DFT (r2SCAN) gives a substitutional gold impurity at the silver site in tetragonal AgW₄ in I4/m (1 in 5) a substitution energy of -0.75 eV. hybrid DFT (HSE06) predicts that Se substituting for O (site 1 of 4) in Sr2GeO4 in P21/c (1 in 16) has a substitution energy of 3.22 eV. DFT (r2SCAN) gives a substitutional gallium impurity at the gold site in monoclinic Sn₂Pd₃Au₂ in C2/m (1 in 8) a substitution energy of -0.24 eV. r2SCAN+SOC predicts that a substitutional antimony impurity at the bismuth site in tetragonal BiCu₂LaO₂Se₂ in P4mm (1 in 4) (remark: doubtful: it includes the strain energy of another functional's geometry) has a substitution energy of -0.15 eV. SevenNet-l3i5 (machine-learned potential) gives a substitutional antimony impurity at the arsenic site (next to 2 Ga and 2 In) in triclinic Ga₃InPAs₃ in P1 (1 in 12) a substitution energy of 0.62 eV. OFR2 gives Te substituting for As (site 5 of 6) in Ga4PAs3 in Pm (1 in 12) (remark: doubtful: it includes the strain energy of another functional's geometry) a substitution energy of 1.22 eV. BLYP gives a substitutional chlorine impurity at the sulfur site (site 1 of 2) in monoclinic Al₂Ag₂S₃Te in C2 (1 in 12) (remark: doubtful: it includes the strain energy of another functional's geometry) a substitution energy of 1.36 eV. rev-vdW-DF2 predicts that a substitutional indium impurity at the tin site in hexagonal SnIrZr in P-62c (1 in 12) (remark: doubtful: it includes the strain energy of another functional's geometry) has a substitution energy of -0.01 eV. OFR2 predicts that a substitutional phosphorus impurity at the tellurium site (4-fold site) in rhombohedral Rh₃Te₈ in R-3 (1 in 24) has a substitution energy of 0.18 eV. DFT (r2SCAN) predicts that a substitutional yttrium impurity at the palladium site in C11b PdTi₂ (1 in 9) has a substitution energy of 3.18 eV. DFT (r2SCAN) gives Ru substituting for Co in RhCoAl2 in Fm-3m (1 in 8) (remark: doubtful) a substitution energy of -0.84 eV. hybrid DFT (HSE06) gives a substitutional silicon impurity at the indium site (next to 2 N) in orthorhombic In₄N₃As in Pmm2 (1 in 16) (remark: doubtful: it includes the strain energy of another functional's geometry) a substitution energy of -0.73 eV. BEEF-vdW predicts that a substitutional copper impurity at the silver site (site 1 of 2) in monoclinic HgAg₂Br₂I₂ in C2 (1 in 10) (remark: doubtful: it includes the strain energy of another functional's geometry) has a substitution energy of 0.24 eV. hybrid DFT (HSE06) predicts that Ge substituting for Si in Nb4AlSiC2 in P-6m2 (1 in 4) has a substitution energy of 0.15 eV. MACE-MPA-0 (machine-learned potential) predicts that a substitutional zirconium impurity at the bismuth site in eulytine (Bi₄Si₃O₁₂) (1 in 8) has a substitution energy of -5.07 eV. AM05 gives a substitutional cadmium impurity at the gold site in L12 CuAu₃ (1 in 24) (remark: doubtful: it includes the strain energy of another functional's geometry) a substitution energy of -0.33 eV. SOGGA predicts that Ga substituting for Si in La5Si2Sb in Fmmm (1 in 8) (remark: doubtful: it includes the strain energy of another functional's geometry) has a substitution energy of 0.50 eV. optB88-vdW gives a substitutional bromine impurity at the tellurium site in tetragonal Pd₅ScTe in P4/mmm (1 in 4) a substitution energy of 0.57 eV. PET-OMat-S (machine-learned potential) gives a substitutional germanium impurity at the gallium site in tetragonal GaInCu₂Se₄ in I-42m (1 in 4) a substitution energy of 1.30 eV. hybrid DFT (HSE06) gives Mn substituting for Pd in PdTe5 in P2/m (1 in 4) a substitution energy of 0.25 eV. DFT (r2SCAN) gives a substitutional copper impurity at the niobium site in fergusonite NbYO₄ in C2/c (1 in 4) a substitution energy of 12.57 eV. TM gives a substitutional iron impurity at the aluminum site in zinc-blende AlSb (1 in 27) (remark: doubtful: it includes the strain energy of another functional's geometry) a substitution energy of 2.08 eV. DFT (PBEsol) gives a substitutional tungsten impurity at the molybdenum site in trigonal Mo₂NaRb₃O₈ in P-3m1 (1 in 6) a substitution energy of -0.54 eV. optB86b-vdW predicts that a substitutional tin impurity at the zinc site in tetragonal ZnIrMg₆ in I4/mmm (1 in 9) (remark: doubtful: it includes the strain energy of another functional's geometry) has a substitution energy of 0.53 eV.